DFT results

compound	system	method	remark	result
elementary step CHCHO* + * → HCO* + CH* on Pt(111)	-	harmonic transition-state theory on r2SCAN+rVV10//rev-vdW-DF2	the same calculation in rev-vdW-DF2 missed its lab check on barriers	log10 of the forward rate constant in s⁻¹ (200 °C) 5.3; log10 of the forward rate constant in s⁻¹ (300 °C) 6.7; log10 of the forward rate constant in s⁻¹ (400 °C) 7.6; log10 of the backward rate constant in s⁻¹ (300 °C, per site at unit coverages) -0.3
cyclo[C(CH₂CH₃)(O)CHCHCHCH]* → EtCp* + O* on Rh(111)	-	harmonic transition-state theory on RPBE//rev-vdW-DF2	-	log10 of the forward rate constant in s⁻¹ (200 °C) 7.2; log10 of the forward rate constant in s⁻¹ (300 °C) 8.2; log10 of the forward rate constant in s⁻¹ (400 °C) 8.9; log10 of the backward rate constant in s⁻¹ (300 °C, per site at unit coverages) 1.0
dissociation of Mo(NH₃)Br₄* into MoBr₄* and NH₃* on Mo/N-terminated β-Mo₂N(001)	-	harmonic transition-state theory on r2SCAN+rVV10//rev-vdW-DF2	the same calculation in rev-vdW-DF2 missed its lab check on barriers; may include the slab's own magnetism; no saddle was found on the path	log10 of the forward rate constant in s⁻¹ (200 °C) 4.0; log10 of the forward rate constant in s⁻¹ (300 °C) 6.3; log10 of the forward rate constant in s⁻¹ (400 °C) 8.0
elementary step Mo(CO)₅* + * → Mo(CO)₄* + CO* on Mo(321)	-	harmonic transition-state theory on rev-vdW-DF2	this method missed its lab check on barriers; the barrier may be too low, as DFT didn't follow the whole path	log10 of the forward rate constant in s⁻¹ (200 °C) 10.7; log10 of the forward rate constant in s⁻¹ (300 °C) 11.1; log10 of the forward rate constant in s⁻¹ (400 °C) 11.4; log10 of the backward rate constant in s⁻¹ (300 °C, per site at unit coverages) 1.6
surface decomposition of AlClF₂* to AlF₂* + Cl* on the Al termination of Al₃Ta(110)	-	harmonic transition-state theory on r2SCAN+rVV10//rev-vdW-DF2	the same calculation in rev-vdW-DF2 missed its lab check on barriers	log10 of the forward rate constant in s⁻¹ (200 °C) 3.6; log10 of the forward rate constant in s⁻¹ (300 °C) 5.2; log10 of the forward rate constant in s⁻¹ (400 °C) 6.4; log10 of the backward rate constant in s⁻¹ (300 °C, per site at unit coverages) 11.8; log10 of the reaction probability per collision from the gas (300 °C) 0.0
AlH(CH₃)₂(ads) + TiCl₄(ads) → AlH(CH₃)₂Cl(ads) + TiCl₃(ads) on Al-terminated γ-TiAl(110)	-	harmonic transition-state theory on r2SCAN+rVV10//rev-vdW-DF2	the same calculation in rev-vdW-DF2 missed its lab check on barriers; the slab's lower magnetic state isn't used	log10 of the forward rate constant in s⁻¹ (200 °C, per site at unit coverages) 1.8; log10 of the forward rate constant in s⁻¹ (300 °C, per site at unit coverages) 4.0; log10 of the forward rate constant in s⁻¹ (400 °C, per site at unit coverages) 5.5
O₂* → 2 O* on EtCp-precovered Ir(111) (1.9 EtCp/nm²)	surface cell area 1.61 nm²	harmonic transition-state theory on rev-vdW-DF2	this method missed its lab check on clean surfaces' barriers	log10 of the forward rate constant in s⁻¹ (200 °C) 12.1; log10 of the forward rate constant in s⁻¹ (300 °C) 12.2; log10 of the forward rate constant in s⁻¹ (400 °C) 12.4; log10 of the backward rate constant in s⁻¹ (300 °C, per site at unit coverages) -7.8
elementary step Ni(C₂H₅)Cl* + * → NiCl* + C₂H₅* on Ni(111)	-	harmonic transition-state theory on rev-vdW-DF2	this method missed its lab check on barriers	log10 of the forward rate constant in s⁻¹ (200 °C) 7.0; log10 of the forward rate constant in s⁻¹ (300 °C) 8.0; log10 of the forward rate constant in s⁻¹ (400 °C) 8.7; log10 of the backward rate constant in s⁻¹ (300 °C, per site at unit coverages) 10.9
the reaction MoO2I2* → MoO2I* + I* on Si-terminated Mo3Si(110)	-	harmonic transition-state theory on RPBE//rev-vdW-DF2	it probably has a faster way to split	log10 of the forward rate constant in s⁻¹ (200 °C) 9.7; log10 of the forward rate constant in s⁻¹ (300 °C) 10.3; log10 of the forward rate constant in s⁻¹ (400 °C) 10.7; log10 of the backward rate constant in s⁻¹ (300 °C, per site at unit coverages) 7.7; log10 of the reaction probability per collision from the gas (300 °C) 0.0
step in which adsorbed WCl₆ and adsorbed B react to give adsorbed WCl₅ and adsorbed BCl on W(110)	-	harmonic transition-state theory on RPBE//rev-vdW-DF2	only an estimate, as no saddle converged; further bonds break past the saddle	log10 of the forward rate constant in s⁻¹ (200 °C, per site at unit coverages) 7.0; log10 of the forward rate constant in s⁻¹ (300 °C, per site at unit coverages) 8.0; log10 of the forward rate constant in s⁻¹ (400 °C, per site at unit coverages) 8.7; log10 of the backward rate constant in s⁻¹ (300 °C, per site at unit coverages) -17.5
the reaction Ru(CH2CHCH2)* + H* → Ru* + CH3CHCH2* on Ru(0001)	-	harmonic transition-state theory on rev-vdW-DF2	this method missed its lab check on barriers; the saddle is only one stage's, and another may be higher; DFT didn't follow the whole path	log10 of the forward rate constant in s⁻¹ (200 °C, per site at unit coverages) -0.2; log10 of the forward rate constant in s⁻¹ (300 °C, per site at unit coverages) 2.0; log10 of the forward rate constant in s⁻¹ (400 °C, per site at unit coverages) 3.5; log10 of the backward rate constant in s⁻¹ (300 °C, per site at unit coverages) 5.7
*CH₂NH₂ → *CH₂NH + *H over Cu(111)	-	harmonic transition-state theory on rev-vdW-DF2	this method missed its lab check on barriers	log10 of the forward rate constant in s⁻¹ (200 °C) 4.7; log10 of the forward rate constant in s⁻¹ (300 °C) 6.5; log10 of the forward rate constant in s⁻¹ (400 °C) 7.8; log10 of the backward rate constant in s⁻¹ (300 °C, per site at unit coverages) 5.7